Rb2Cd(SeO3)2 (R-3m) | r2SCAN | average Rb Bader charge 0.88 e | average Cd Bader charge 1.36 e | average Se Bader charge 1.97 e | average O Bader charge -1.18 e
La2MgRh3P4 (P-4m2, no. 115) | r2SCAN | La 5d partial density of states at the Fermi level per eV per La atom 0.31 | La 4f partial density of states at the Fermi level per eV per La atom 0.087 | Rh 4d partial density of states at the Fermi level per eV per Rh atom 0.43 | P 3p partial density of states at the Fermi level per eV per P atom 0.24
NdIr3B2 (P6/mmm, no. 191) | r2SCAN | bulk modulus B 251 GPa
Ni2PdAsTe (P21/m, no. 11) | r2SCAN | stiffness coefficient c44 23.2 GPa | stiffness coefficient c55 28.0 GPa | stiffness coefficient c66 40.7 GPa | stiffness coefficient c15 -1.8 GPa | stiffness coefficient c25 15.7 GPa | stiffness coefficient c35 11.8 GPa
La6MgAl5 (Cmmm) | r2SCAN | spectral extent of optical hyperbolicity 0.00 eV | mean ε2 over 800–2500 nm (interband only, no Drude term) 33
Ba2PdP2 (C2/m, no. 12) | r2SCAN+rVV10 | real part of the dielectric function at 633 nm 4.7 | dielectric loss factor ε″ at 633 nm wavelength 8.4
K2LiTiAs2 (Ibam, no. 72) | r2SCAN+rVV10 | electron DOS mass mde 4.0 m₀ | conduction-band effective DOS at 300 K 2e+20 cm⁻³ | ΔE to next CB (same spin) 0.30 eV | hole effective mass mh* 9.1 m₀ | hole DOS mass mdh 12 m₀ | VB effective density of states at 300 K 1e+21 cm⁻³
K2CdCl4 (Pbam, no. 55) | HSE06 | calculated lowest direct bandgap 5.20 eV | calculated band gap with SOC 5.06 eV
Sc4Au3Al (R-3m) | r2SCAN | EFG Vzz (Al) -0.87 ×10²¹ V/m² | η of the EFG at Al 0.00 | Al NQCC (absolute value) 3.09 MHz | highest zero-field quadrupole resonance frequency of the Al nuclei 0.927 MHz
YAuSb (P3m1, no. 156) | r2SCAN+rVV10 | mean ε2 over 800–2500 nm (interband only, no Drude term) 9.9
Pb2YNpO6 (P21/c, no. 14) | r2SCAN+U | average Pb Bader charge 1.35 e | average Y Bader charge 2.25 e | average Np Bader charge 2.67 e | average O Bader charge -1.27 e
TaNbGe (Pnma, no. 62) | r2SCAN | imaginary part of the dielectric constant due to interband transitions at 0.5 eV 63 | imaginary part of the dielectric constant due to interband transitions at 0.75 eV 48 | imaginary part of the dielectric constant due to interband transitions at 1 eV 39 | imaginary part of the dielectric constant due to interband transitions at 1.25 eV 35 | imaginary part of the dielectric constant due to interband transitions at 1.5 eV 29 | imaginary part of the dielectric constant due to interband transitions at 2 eV 24
PdCu5Al6 (Cmmm, no. 65) | r2SCAN | Pd 4d partial density of states at the Fermi level per eV per Pd atom 0.085 | Cu 3d partial density of states at the Fermi level per eV per Cu atom 0.045 | Al 3p partial density of states at the Fermi level per eV per Al atom 0.13
Y2Pd12Si7 (P-3) | r2SCAN | stiffness coefficient c15 0.5 GPa
alpha-BaHf(PO4)2 | GW (G₀W₀@r2SCAN) | calculated bandgap 8.2 eV
BiIn3S6 (P21/m, no. 11) | r2SCAN+rVV10 shifted to the HSE06 gap | refractive index at 589 nm nearly normal to the bc plane 3.16 | RI at 589 nm (10° from the c axis) 3.26 | b-axis refractive index at 589 nm 3.32
ZnCm2(SO4)2(TeO3)2 (P-1, no. 2) | r2SCAN | M_tot 0.00 μB per formula unit
La3AlSn (C2/m, no. 12) | r2SCAN | maximum ρλ over the transport axes 79.7 ×10⁻¹⁶ Ω m² | transport spin polarisation 39 %
K3Sm2ErO6 (C2/m) | r2SCAN | electron DOS mass mde 1.4 m₀ | conduction-band effective DOS at 300 K 4.3e+19 cm⁻³ | CB1–CB2 separation 0.70 eV | hole effective mass mh* 2.5 m₀ | hole DOS mass mdh 4.8 m₀ | VB effective density of states at 300 K 2.6e+20 cm⁻³
Ca3FeAlZr2SiO12 (I-42d, no. 122) | r2SCAN+U | formation energy per atom -3.3 eV/atom
NaLaP2O7 (Pnma, no. 62) | r2SCAN shifted to the HSE06 gap | refractive index n along [100] at λ = 589 nm 1.63 | b-axis refractive index at 589 nm 1.65 | refractive index along the c axis at 589 nm 1.64
Cs2SrFeBr6 (C2/m, no. 12) | r2SCAN+U+rVV10 | Fe–Br nearest-neighbor distance 2.67 Å | Sr–Br nearest-neighbor distance 2.97 Å | Cs–Br nearest-neighbor distance 3.74 Å
Ca2Rh5AgB2 (P4/mbm, no. 127) | r2SCAN | Ca 3d partial density of states at the Fermi level per eV per Ca atom 0.10 | Rh 4d partial density of states at the Fermi level per eV per Rh atom 0.55 | Ag 4d partial density of states at the Fermi level per eV per Ag atom 0.13 | B 2p partial density of states at the Fermi level per eV per B atom 0.18
Sc3Zn3C (Fd-3m, no. 227) | r2SCAN | EFG Vzz (Sc) -5.89 ×10²¹ V/m² | η of the EFG at Sc 0.27 | Sc NQCC (absolute value) 31.3 MHz | highest zero-field quadrupole resonance frequency of the Sc nuclei 6.67 MHz | EFG Vzz (C) 0.83 ×10²¹ V/m² | η of the EFG at C 0.00
Ag6Au2Ga (C2/m) | r2SCAN | mean Bader atomic volume of silver 17.1 Å3 | mean Bader atomic volume of gold 20.1 Å3 | mean Bader atomic volume of gallium 13.5 Å3
GeSiSe3 (C2/m) | r2SCAN + SOC | spin-splitting energy ΔE (VB) 0.00 meV | spin-splitting parameter α of the valence band 0.00 eV Å | CB spin splitting 0.00 meV | linear spin-splitting coefficient of the conduction band 0.00 eV Å
Fr2KNbTe4 (I-42m, no. 121) | r2SCAN+rVV10 | average Fr Bader charge 0.77 e | average K Bader charge 0.81 e | average Nb Bader charge 1.39 e | average Te Bader charge -0.94 e
C16H16CuN2S4 (P21/c, no. 14) | r2SCAN+rVV10 | mean atomic volume 11 Å³ per atom
Sc5Ru6Sb (Immm, no. 71) | r2SCAN | mean Bader atomic volume of scandium 9.9 Å3 | mean Bader atomic volume of ruthenium 21.2 Å3 | mean Bader atomic volume of antimony 18.2 Å3
YPd4CuGa2 (R-3m, no. 166) | r2SCAN | CIE 1976 lightness 78 | a* value 5 | CIE b* 5 | metric chroma C*ab 7
CuMgScTe3 (P21/m, no. 11) | r2SCAN+rVV10 | shortest Cu–Cu bond length 2.61 Å | Cu–Te nearest-neighbor distance 2.61 Å | Sc–Te nearest-neighbor distance 2.88 Å | Mg–Te nearest-neighbor distance 2.99 Å
Pb2FePuO8 (Cmmm, no. 65) | r2SCAN shifted to the HSE06 gap | refractive index n along [100] at λ = 589 nm 2.50 | b-axis refractive index at 589 nm 2.36 | refractive index along the c axis at 589 nm 2.63